Simulation summary

[HISS] CaSnTeO6 (space group P312), (11-20) surface, film thickness 5.3 Å: ionization energy = 8.78 eV
[HSE] Sr3Pd2As3 (space group Cmcm), (001) surface, 7.9 Å film: calculated band-gap energy = 0.00 eV
[r2SCAN+rVV10] ZrGe2O6 (space group P-31m), (10-10) surface, film thickness 12.7 Å: calculated band-gap energy = 3.39 eV
[optPBE-vdW] simple cubic Po, (311) surface, film thickness 6.0 Å: mean density of states in a window of roughly ±0.2 eV centred on EF = 0.355 states/eV per atom
[WC] BaAuO2 (space group R-3m), (10-10) surface, film thickness 10.9 Å: calculated band-gap energy = 0.00 eV
[DFT-LDA] L10 CoNi (space group P4/mmm), (110) surface, 5.1 Å film (remark: doubtful: it includes the strain energy of another functional's geometry): γ_surf = 3.10 J/m^2
[r2SCAN+SOC] Ga3Al2P2Sb3 (space group R3m), (11-20) surface, film thickness 8.3 Å: conduction band minimum below the vacuum level = 4.05 eV
[PET-OMat-S (machine-learned potential)] Al2S2Se (space group I4_1md), neutral point defect v_Se, 40-atom cell, μi = μi(pure element): formation energy = 2.96 eV
[r2SCAN+D3(BJ)-ATM] Lu2TiO5 (space group Cmcm), (001) surface, film thickness 5.1 Å: γ_surf = 1.73 J/m^2
[DFT-LDA] BaZn2AsSb (space group P4/nmm), (100) surface, film thickness 9.7 Å: vacuum work function = 3.79 eV
[v2-sregTM] GdRuSi (space group P4/nmm), (100) surface, film thickness 8.3 Å: mean density of states in a window of roughly ±0.2 eV centred on EF = 0.777 states/eV per atom, spin polarization P close to the Fermi level = -6.51 %, maximum spin magnetic moment on a single atom = 6.890 μB
[GGA-PBEsol] Sc6AlGaO (space group F-43m): mean density of states in a window of roughly ±0.4 eV centred on EF = 0.959 states/eV per atom, VRH shear modulus G = 51.39 GPa, VRH-averaged elastic modulus E = 128.4 GPa, maximum phonon frequency at Γ (simulation cell) = 464.9 cm-1, mixing energy relative to Sc6Ga2O and Sc6Al2O in the Fm-3m structure = 0.984 meV/atom, Poisson's ratio (Voigt–Reuss–Hill average) = 0.250